Simulation summary

compound  system  theory  remark  result
(Na, F) co-substituted perovskite BaZrO$_{3}$ (1 Na on Ba sites and 1 F on O sites per 8 formula units)  lowest-energy configuration found, zero stress, Amm2, pseudocubic axes a ≤ b ≤ c, single domain at 0 K, clamped strain  LDA  not checked against measurements; its symmetry isn't settled  permittivity between fields of ±1 MV/cm (along b) 73.7; polarization induced by 1 MV/cm (along b, in the stiffer sense) 4.94 μC/cm²; energy density stored at 1 MV/cm (along b, in the stiffer sense) 1.78 J/cm³; polarization induced by 1 MV/cm (along b, in the softer sense) 7.93 μC/cm²; energy density stored at 1 MV/cm (along b, in the softer sense) 1.92 J/cm³
perovskite CaTiO$_{3}$ supercell of 8 formula units with 1 Ti replaced by Sc and 1 H added interstitially  lowest-energy configuration found, zero stress, space group P1, pseudocubic axes a ≤ b ≤ c, single-domain response at 0 K and constant strain  r2SCAN+rVV10 with PBEsol's Born charges and ε∞  this method missed its lab check; the cell is polar, so this may be a frozen ferroelectric's response; r2SCAN+rVV10 overestimates undoped CaTiO3's permittivity  permittivity between fields of ±1 MV/cm (along b) 100; polarization induced by 1 MV/cm (along b, in the stiffer sense) 8.67 μC/cm²; energy density stored at 1 MV/cm (along b, in the stiffer sense) 3.58 J/cm³; polarization induced by 1 MV/cm (along b, in the softer sense) 8.86 μC/cm²; energy density stored at 1 MV/cm (along b, in the softer sense) 3.69 J/cm³
anatase TiO$_{2}$ co-doped with 1 Er and 1 Ta on Ti sites per 16 formula units  energetically most favorable arrangement found, stress-free cell (P1), referred to ideal anatase axes with a ≤ b, mechanically clamped single-domain response at 0 K  r2SCAN+rVV10 with PBEsol's Born charges and ε∞  this method missed its lab check; the cell is polar, so this may be a frozen ferroelectric's response  permittivity between fields of ±1 MV/cm (along b) 61.7; polarization induced by 1 MV/cm (along b, in the stiffer sense) 5.35 μC/cm²; energy density stored at 1 MV/cm (along b, in the stiffer sense) 2.65 J/cm³; polarization induced by 1 MV/cm (along b, in the softer sense) 5.40 μC/cm²; energy density stored at 1 MV/cm (along b, in the softer sense) 2.67 J/cm³
16-formula-unit rock-salt MgO supercell with 2 Ti_Mg and 4 Li_Mg  lowest-energy arrangement among those sampled, no residual stress, space group C2/m, pseudocubic axes a ≤ b ≤ c, single domain, 0 K, constant-strain conditions  r2SCAN+rVV10 with PBEsol's Born charges and ε∞  not checked against measurements; r2SCAN+rVV10 misses the rise in permittivity seen in real (Be,Mg)O films  permittivity between fields of ±1 MV/cm (along c) 15.1; polarization induced by 1 MV/cm (along c) 1.24 μC/cm²; energy density stored at 1 MV/cm (along c) 0.62 J/cm³
16-formula-unit rock-salt MgO supercell with 1 Ga_Mg and 1 Li_Mg  lowest-energy arrangement among those sampled, no residual stress, space group I4/mmm, pseudocubic axes a ≤ b ≤ c, single domain, 0 K, constant-strain conditions  LDA  not checked against measurements; r2SCAN+rVV10 misses the rise in permittivity seen in real (Be,Mg)O films  permittivity between fields of ±1 MV/cm (along b) 10.4; polarization induced by 1 MV/cm (along b) 0.83 μC/cm²; energy density stored at 1 MV/cm (along b) 0.41 J/cm³